Calculated properties

r²SCAN run on WMo2O6 (space group P21/c), (21-1) slab finished: surface energy = 1.9 J/m²
r²SCAN run on Ba4ZnO (space group Immm), (130) surface finished: surface energy = 0.3 J/m²
r²SCAN run on KSmB12 (space group Fm-3m), (111) slab finished: surface energy = 2.0 J/m²
r²SCAN run on Sr2ScGaO5 (space group Ima2), (010) slab (remark: may be polar) finished: surface energy = 2.2 J/m²
r²SCAN run on V2B3 (space group Cmcm), (151) slab finished: surface energy = 3.1 J/m²
r²SCAN run on CdGaSbS (space group Pca21), (100) slab finished: surface energy = 0.4 J/m²
r²SCAN run on Sr2Pb3O8 (space group C2/m), (100) surface finished: surface energy = 0.8 J/m²
r²SCAN run on α-WB (space group I41/amd), (112) surface finished: surface energy = 2.4 J/m²
r²SCAN run on Rb4HfO4 (space group P21/c), (031) slab (remark: perhaps lowered by a distortion) finished: surface energy = 0.4 J/m²
r²SCAN run on CsLa2Ti2NbO10 (space group P4mm), (110) slab finished: surface energy = 1.1 J/m²
r²SCAN+U run on Fe2TiO5 (space group Cmcm), (010) slab finished: surface energy = 1.0 J/m²
r²SCAN run on MoNi5Cu2 (space group I4/mmm), (116) slab, non-spin-polarized finished: surface energy = 2.3 J/m²